Computed values

crystal, space group, theory, result
Fe₅RhTa₆, "Immm, orthorhombic", DFT (r2SCAN), ΔE_f -0.1 eV/atom
Cl₆Tl₃V, "P2₁/c, monoclinic", r2SCAN+U+rVV10, net magnetic moment μ 0.2 μ_B/atom
Al₂Cu₂Hf₂NiPt, "P4̄m2, tetragonal", DFT (r2SCAN), real part of the dielectric function at 633 nm -1.0; imaginary part of the dielectric function at 633 nm 14
F₂Mg₃O₄Si norbergite, -, DFT (r2SCAN), single-crystal elastic constant C11 216 GPa; single-crystal elastic constant C12 65.9 GPa; single-crystal elastic constant C13 67.1 GPa; single-crystal elastic constant C22 214 GPa; single-crystal elastic constant C23 73.9 GPa; single-crystal elastic constant C33 260 GPa
P₇V₁₂Zr₂, "P6̄, hexagonal", DFT (r2SCAN), mean atoms-in-molecules (AIM) basin volume for Zr 13.7 Å³; mean atoms-in-molecules (AIM) basin volume for V 10.7 Å³; mean atoms-in-molecules (AIM) basin volume for P 18.0 Å³
Ag₈LaTe₆, "R3̄, rhombohedral", r2SCAN+rVV10, silver 4d density of states at the Fermi energy per eV per silver atom 0.10; lanthanum 5d density of states at the Fermi energy per eV per lanthanum atom 0.11; lanthanum 4f density of states at the Fermi energy per eV per lanthanum atom 0.13; tellurium 5s density of states at the Fermi energy per eV per tellurium atom 0.004; tellurium 5p density of states at the Fermi energy per eV per tellurium atom 0.66
ordered Sc₂Sn₀.₅Si₀.₅C, "P6̄m2, hexagonal", DFT (r2SCAN), bare conduction-electron plasma energy E_p 4.79 eV; unscreened plasma energy (minimum over polarisation directions) 0.50 eV; lowest plasmon energy 14.19 eV; onset of interband transitions 0.55 eV; plasmonic quality factor −ε_1/ε_2 at 633 nm 0.06; solar energy absorption of an opaque layer 47 %
FH₂Na₃, "C2/c, monoclinic", DFT (r2SCAN), electric field gradient V_zz at F -0.105 ×10²¹ V/m²; EFG asymmetry parameter η at the F site 0.66